Computed values

Crystal  Symmetry  System  observed  Functional  Remark  Result
In4Ga2P3As3  No. 1  neutral Ga_As (next to 3 Ga and 1 In), 24-atom simulation cell, with respect to the elemental phases  -  PET-MAD-S 1.6+D3(BJ) (machine-learned potential)  -  E_f 2.0 eV
alpha-cristobalite SiO2  P43212  (001) surface, 7.0 Å film  SiO2 (amorphous): electron affinity 0.9 eV (298 K)  DFT (LDA)  -  electron affinity (EA) 4.8 eV
ScInN2  Pmm2  Pb substituting for In (site 1 of 3), 1 in 6  -  DFT (LDA)  -  calculated largest gap near EF 0.219 eV; calculated energy of the lowest unoccupied state relative to the highest occupied state 0.000 eV
zinc-blende SiGe  -  (1 1 0) face, slab thickness 7.8 Å, H-passivated  -  DFT-PBE  -  IP 4.6 eV
HInO2  No. 31  (1 0 0) face, 8.2 Å thick film  -  revPBE  -  IP 6.0 eV
ScTaGe2Te2  No. 99  -  -  DFT-PBEsol  -  DOS near EF (about ±0.4 eV) 0.314 states/eV per atom
Re2Cr  No. 164  (0001) face, 6.6 Å thick film  -  DFT-PBEsol  doubtful  electron work function 5.1 eV
Cd3HgTe4  P3m1  Bi substituting for Hg (site 1 of 2), 16.7% Bi  -  PBEsol+D3(BJ)  doubtful  total spin magnetic moment of the cell 0.080 Bohr magnetons; largest atomic spin magnetic moment 0.009 Bohr magnetons